First-principles data

Calculations on KLiRbIrH6 (space group No. 216) with r²SCAN+SOC yield an E_f of -0.34 eV per atom.
With r²SCAN, we obtain for SnCd2Te3 (space group No. 40) an atomic volume of 29.3 Å^3/atom.
Calculations on ordered GeS0.6Se0.4 (space group No. 166) with r²SCAN yield a softest optical mode frequency at q = 0 (negative if unstable) of -137.4 1/cm.
Calculations on Mg2Cd2BeSe5 (space group No. 44) with LDA+U yield a theoretical band gap of 1.25 eV.
With GGA-PBEsol, we obtain for GaSb6P2As5 (space group No. 160) an atomic volume of 26.7 Å^3/atom.
Calculations on TiRuIr6 (space group No. 123) with OFR2 yield an atomic volume of 14.1 Å^3/atom.
With rigid-ion Morse (force field), we obtain for Ca3MgO4 (space group Cmmm) (-1.6% uniaxial strain along [001]) an energy relative to the unstrained structure of 1.479 meV atom⁻¹ and an axial stress under uniaxial loading (tensile positive) of -2.347 GPa.
With DD-r²SCANH, we obtain for BaTiNb2O8 (space group No. 164) (+3% strain along the [11-20] axis, no transverse cell relaxation) a theoretical band gap of 5.65 eV.
With SevenNet-0 (machine-learned potential), we obtain for Ta2Nb3VAsP5 (space group No. 8) a polycrystalline shear wave velocity of 2.764 km s⁻¹ and a θD from elastic constants of 366.2 K.
Calculations on NdSF (space group No. 67) with N12 yield a total magnetic moment per atom of 0.00 μB per atom.
With r²SCAN, we obtain for Y3Ru2Ni (space group P4/mmm) (+2% biaxial strain in the (110) plane) a theoretical band gap of 0.00 eV.
With r²SCAN, we obtain for Mg2WAu3 (space group No. 123) a product of resistivity and electron mean free path along the c direction of 16.48 10⁻¹⁶ Ω m².
With HSE, we obtain for MgTiZnGa (space group Pmmm) (remark: without LO-TO splitting) a top zone-centre optical mode of 326 1/cm.
Calculations on IrCuMg4 (space group P4/mmm) with vdW-DF-cx yield an atomic volume of 20.5 Å^3/atom.
Calculations on Cs3AuBr2 (space group No. 71) with optPBE-vdW yield an atomic volume of 49.3 Å^3/atom.
Calculations on ordered Ga0.75Al0.25Sb (space group No. 156) with r²SCAN yield a softest optical mode frequency at q = 0 (negative if unstable) of 38.37 1/cm, an isotropic average of the lattice thermal conductivity tensor at 300 K of 31.95 W/(m·K), a basal-plane (⊥ c) lattice thermal conductivity at T = 300 K of 34.17 W/(m·K), a c-axis lattice thermal conductivity at 300 K of 27.50 W/(m·K) and an isotropic average of the lattice thermal conductivity tensor at 300 K in the absence of isotopic disorder of 32.59 W/(m·K).
With DD-r²SCANH, we obtain for BaSrMgMoO6 (space group No. 216) (at 20 gigapascals) a theoretical band gap of 4.32 eV.
Calculations on AlBPSb (space group P3m1) with SCAN0 yield a theoretical lowest direct band-gap energy E_dir of 2.661 eV.
Calculations on Ba3S2Te (space group No. 164) with GGA-PBEsol yield a harmonic average of the effective mass of holes over crystal directions of 0.566 m₀, a Hill shear modulus of 22.84 GPa, a Hill Young's modulus EH of 57.76 GPa, an elastic constant C11 of 69.12 GPa and an elastic constant C12 of 23.04 GPa.
Calculations on HgZn5Se6 (space group No. 156) (cell parameters taken from HgZn5S6) with PBE0 yield a theoretical band gap of 2.42 eV.
Calculations on NaAg2TlCl6 (space group R3) with GW (G₀W₀@r²SCAN) yield a theoretical band gap of 2.50 eV.
Calculations on Cs2AgScCl6 (space group Fm-3m) with GGA-PBEsol yield an atomic volume of 27.5 Å^3/atom.
Calculations on NaLi3ZrSe4 (space group No. 215) with WC yield a CBM effective mass of 1.00 m₀.
Calculations on HfTiSe2Te2 (space group No. 156) (under biaxial strain of +1% in the (0001) plane) with r²SCAN+rVV10 (remark: without LO-TO splitting) yield a top zone-centre optical mode of 276 1/cm.
With r²SCAN, we obtain for BaCaGa4O8 (space group Imm2) (at 10 GPa) (remark: without LO-TO splitting) a top zone-centre optical mode of 822 1/cm.
Calculations on TiNb2CN2 (space group No. 156) with r²SCAN+rVV10 yield an E_f of -1.10 eV per atom.
Calculations on GaN (shear strain of +6.75% between the [1-100] and [11-20] directions) with HSE yield a softest optical mode frequency at q = 0 (negative if unstable) of 140.9 1/cm.
Calculations on Sr4Au6GaSi (space group Fmm2) with GGA-PBEsol yield an E_f of -0.67 eV per atom.
With vdW-DF3-opt1, we obtain for Sc3LiAl2 (space group No. 123) (remark: without LO-TO splitting) a top zone-centre optical mode of 342 1/cm.
With rVV10, we obtain for Bi4SOSe2Cl4 (space group Cm) (+3% uniaxial strain along [001]) an atomic volume of 27.4 Å^3/atom.
Calculations on CaZn2Al2Se6 (space group No. 1) with r²SCAN (remark: without LO-TO splitting) yield a top zone-centre optical mode of 380 1/cm.
With GGA-PBEsol, we obtain for AuBiW2O8 (space group I-4) (remark: without LO-TO splitting) a top zone-centre optical mode of 873 1/cm.